Calculated properties

Task: estimate the r2SCAN on HSE06 geometries result for a Ti substitutional on Zr adjacent to an O interstitial in monoclinic ZrO2 in P21/c, No. 14 (charge -1, spin 1/2, about C1 symmetry, nucleus: Zr with 7 O at 2.06 to 2.28 Å, 3.2 Å from the atom with the most spin) (remark: this charge is never the stable one; the isotropic part lacks core polarization; in a test radical the isotropic part was over 25% off the all-electron value).
Answer: ⁹¹Zr anisotropic hyperfine coupling constant b (A∥ = a + 2b) 0.23 MHz

Q: What does HSE06 hybrid DFT give for a C substitutional on O adjacent to a F substitutional on O in HfZrO4 in Pc, No. 7 (polar orthorhombic phase, Hf and Zr in alternate (001) planes, charge -2, spin 1/2, on the O site with 1 Hf and 2 Zr at a mean 2.11 Å and the O site with 2 Hf and 2 Zr at a mean 2.19 Å, about C1 symmetry, nucleus: Zr with 6 O at 2.11 to 2.43 Å and 1 F at 2.14 Å, with the most spin) (remark: hardly checked against measurements for such a metal; the orbital term is left out, and may be large; the isotropic part lacks core polarization)?
A: The ⁹¹Zr anisotropic hyperfine coupling constant b (A∥ = a + 2b) is -12.5 MHz.